RPBE gives the MnP-type NiSi(010)/12.3 C atoms per nm²/MnP-type NiSi(010) junction (listed from the bottom up, close-packed rows parallel) (remark: the same calculation in r2SCAN missed its lab check; an idealized interface; the parted faces rebuild; a lower structure may exist) a work of separation W_sep at the weakest plane of 1.96 J/m^2.
DFT-PBEsol gives the Σ21 (4-21)[11-2] symmetric tilt grain boundary in diamond-cubic Si (remark: not checked against measurements) a W_sep (work of separation) of 2.37 J/m^2.
DFT-PBEsol gives a Σ = 13, (510)[001] symmetrical tilt boundary in f.c.c. Rh (remark: not checked against measurements) a W_sep (work of separation) of 4.23 J/m^2.
DFT-r2SCAN predicts that the Σ77 (645)[11-2] symmetric tilt grain boundary in fcc Al (remark: not checked against measurements) has a W_sep (work of separation) of 1.46 J/m^2.
RPBE predicts that the fcc Cu(001)/F/fcc Cu(001) junction with 7 F atoms per nm² (listed from the bottom up, close-packed rows parallel) (remark: the same calculation in r2SCAN missed its lab check; an idealized interface) has a work of separation W_sep at the weakest plane of 0.83 J/m^2.
DFT-r2SCAN predicts that the (132) twin boundary in C54 TiSi2 (with a the shortest axis and c the longest) (remark: not checked against measurements) has a W_sep (work of separation) of 2.93 J/m^2.
RPBE gives the Σ11 (441)/(-2-25)[1-10] asymmetric tilt grain boundary in CsCl-type RuAl (remark: not checked against measurements) a W_sep (work of separation) of 3.14 J/m^2.
RPBE gives the Σ9 (111)/(-1-15)[1-10] asymmetric tilt grain boundary in bcc W (remark: not checked against measurements) a W_sep (work of separation) of 4.39 J/m^2.
DFT-r2SCAN predicts that the Σ7 (41-50)[0001] symmetric tilt grain boundary in hcp Zr (remark: not checked against measurements; r2SCAN puts another bulk phase lower; a lower structure may exist; the work of separation may be too high; may not be converged; the cut leaves faces that lie above the crystal's plain ones; may depend on the cell's size; the boundary is a wide layer) has a W_sep (work of separation) of 3.37 J/m^2.
RPBE gives the bcc Ta Σ33(118)[1-10] STGB (remark: not checked against measurements) a W_sep (work of separation) of 3.81 J/m^2.
DFT-PBEsol predicts that a junction of one Al-terminated and one Al2-terminated θ-CuAl2(110) electrode separated by a layer of N with an areal density of 11.5 atoms nm⁻² (listed from the bottom up, close-packed rows parallel) (remark: the same calculation in r2SCAN missed its lab check; an idealized interface; the parted faces rebuild) has a work of separation W_sep at the weakest plane of 1.50 J/m^2.
RPBE gives the Σ = 3 asymmetrical [1-10] tilt boundary (55-4)/(-1-18) in b.c.c. niobium (remark: not checked against measurements) a W_sep (work of separation) of 3.86 J/m^2.
DFT-PBEsol gives the Σ19 (532)[-111] symmetric tilt grain boundary in fcc Ag (remark: not checked against measurements) a W_sep (work of separation) of 1.72 J/m^2.
DFT-r2SCAN gives the fcc Au Σ11[1-10](441)/(-2-25) ATGB (remark: not checked against measurements; a lower structure may exist; the work of separation may be too high; may not be converged; may depend on the cell's size) a W_sep (work of separation) of 1.71 J/m^2.
DFT-r2SCAN predicts that the (21-31) twin grain boundary in WC-structure MoP (remark: not checked against measurements) has a W_sep (work of separation) of 3.20 J/m^2.
RPBE predicts that the Σ67 (337)[1-10] symmetric tilt grain boundary in rock-salt TiN (remark: not checked against measurements) has a W_sep (work of separation) of 2.16 J/m^2.